First-principles data

DFT-r2SCAN run on La₃Pt₄Al₂ intermetallic [C2/m] finished: Bader volume averaged over La sites = 21.1 Å³, Bader volume averaged over Pt sites = 30.1 Å³, Bader volume averaged over Al sites = 8.5 Å³
DFT-r2SCAN run on K₂Cu₃P₄O₁₂F₄ [P2₁/c] finished: electron effective mass = 7.90 m_0
r2SCAN+U run on Sr₃FeMoO₇ (strontium iron molybdenum oxide) [I4mm] finished: electron effective mass = 7.70 m_0
DFT-r2SCAN run on Nb₆BiSb (niobium bismuth antimonide) [Pm-3] finished: Bader volume averaged over Nb sites = 17.2 Å³, Bader volume averaged over Bi sites = 23.9 Å³, Bader volume averaged over Sb sites = 23.4 Å³
r2SCAN+rVV10 run on Rb2SmAcTe4 [P2/m] finished: electron effective mass = 0.55 m_0
DFT-HSE06 run on Tl₂Cu₃FeTe₄ (thallium copper iron telluride) [C222] finished: computed energy band gap = 0.6 eV
r2SCAN shifted to the HSE06 gap run on RbKRh2O4 [P-6m2] finished: RI (long-wavelength limit) = 2.31, optical dielectric constant = 5.34, index of refraction n for 589 nm light = 2.42, long-wavelength refractive-index anisotropy = 0.341, refractive-index anisotropy at 589 nm = 0.418, Abbe's number = 15
DFT-r2SCAN run on HfAgIn intermetallic [Pmmn] finished: ⟨q_Bader⟩(Hf) = 0.83 e, ⟨q_Bader⟩(Ag) = -0.30 e, ⟨q_Bader⟩(In) = -0.52 e
r2SCAN+rVV10 run on CsLiNpTe₃ (cesium lithium neptunium telluride) [Cmcm] finished: electron effective mass along the a axis = 1.9 m_0, me*[010] = 39 m_0
r2SCAN+U run on CoMoF6 [R-3] finished: crystal density = 4.19 g/cc
DFT-r2SCAN run on Sc₂ZrRu₃ intermetallic [P-3m1] finished: bare conduction-electron plasma energy Ep = 5.65 eV, minimum unscreened plasma energy over polarizations = 5.57 eV, lowest-energy plasmon = 11.47 eV, fraction of incident sunlight absorbed by an opaque specimen = 43 %, daylight transmission at 10 nm thickness = 26 %, width of the photon-energy range with hyperbolic dispersion = 0.00 eV
DFT-r2SCAN run on Rh₂CuAl intermetallic [Fm-3m] finished: Bader volume averaged over Rh sites = 18.1 Å³, Bader volume averaged over Cu sites = 10.3 Å³, Bader volume averaged over Al sites = 5.3 Å³